Computed values

Task: estimate the r²SCAN molecular dynamics result for the recoil ejection of F from the surface of (100) surface of aluminum, initially bare, with 3.1 fluorine atoms added per square nanometer (outermost F atom with 1 F-Al bond to the surface, 8.192 eV recoil along the outward surface normal, 1.27 nm² cell, 0 K, single trajectory).
Answer: highest force resisting the escape of F from the surface 4.67 eV/Å, fluorine height increase Δh at peak force 0.45 Å, polar ejection angle θ as the F clears the surface 5 deg, in-plane Ek of the F recoil as it escapes the surface 0.01 eV, total kinetic energy of the slab atoms at the moment the F comes clear 0.55 eV and largest slab-atom displacement at the moment the ejected F comes clear 0.62 Å